Calculated properties

Formula  Case  Theory  Remark  Result
amorphous indium-gallium oxide (1:1 In:Ga)  O atom (bonded to 1 In and 2 Ga at 1.82 to 2.12 Å), non-defective cell, melt-quench realization 4  r2SCAN with semicore states  such values missed their lab check; a learned potential made the glass  C_Q(¹⁷O) 5.09 MHz
bromellite (BeO)  lithium atom occupying a beryllium lattice site (Li_Be), charge state -1  r2SCAN  -  off-center displacement of Li 0.01 Å
reaction Al(hfac)I2* → AlI2* + hfac* on Al-terminated θ-CuAl2(001)  hfac: hexafluoroacetylacetonate  harmonic transition-state theory on r2SCAN+rVV10//rev-vdW-DF2  the same calculation in rev-vdW-DF2 missed its lab check on barriers; the surface itself rearranges  log10(k_rev/s⁻¹) at 300 °C, per site at unit coverages 5.5
SiH4 adsorbed on the clean β-Si3N4(10-10) surface  coverage 0.76 per nm², reacted: split into SiH3 (on N) and H (on Si), 1 Si-H bond opened  r2SCAN+rVV10  not checked against measurements; other products may be lower  ΔE_ads, reactive, from the gas phase (exothermic < 0) -3.73 eV
solid CrO2F2  layered structure, space group P21/c, 4 formula units per primitive cell  rev-vdW-DF2  this method missed its lab check on differences between like compounds; melting and decomposition are ignored; the volume may be wrong, to judge by measurements; the crystal's bond lengths may be wrong, to judge by measurements; this functional's sublimation energies depend on the pseudopotentials  common logarithm of the equilibrium vapor pressure in Pa at -175 °C 2.8; common logarithm of the equilibrium vapor pressure in Pa at -125 °C 6.7; common logarithm of the equilibrium vapor pressure in Pa at 25 °C 10.3; equilibrium sublimation temperature at p = 1 Torr 93 K
RuAl(110) (clean surface)  Zr atom (bonded to 4 N, and to Al of the surface) of intact adsorbed Zr(NMe2)4, areal coverage of 1.00 per square nanometer  r2SCAN ΔSCF on r2SCAN+rVV10 geometries  not checked against measurements; less sure for a transition metal in a compound  core-level Zr 3d5/2 binding-energy shift (relative to Zr bonded to 4 N in gaseous Zr(NMe2)4, after adding the adsorbate-free surface's work function) -0.45 eV; initial-state part of the Zr 3d5/2 shift (relative to Zr bonded to 4 N in gaseous Zr(NMe2)4, after adding the adsorbate-free surface's work function) 1.82 eV; final-state (screening) part of the Zr 3d5/2 shift (relative to Zr bonded to 4 N in gaseous Zr(NMe2)4, after adding the adsorbate-free surface's work function) -2.27 eV
a Si dangling bond (backed by two Ge and one O) with Sb in place of the Si near the interface of HfO2/SiO2 on Si0.75Ge0.25(001) strained to Si  0.4 Å into the Si0.75Ge0.25 from interface 4, the lower (001) face of Si0.75Ge0.25 against SiO2  HSE06  one site in one model  total spin magnetization in charge state 0 0.00 μB; nearest-neighbor distance of the Sb atom, to O, charge state 0 1.964 Å; net atomic charge on the Sb atom from IAO population analysis, charge state 0 0.64 e
reaction CHF2Cl(g) + e⁻ → CHF2⁻(g) + Cl(g)  -  ωB97M-V//ωB97X-D3(BJ)  not checked against measurements  0 K thermochemical threshold energy 2.96 eV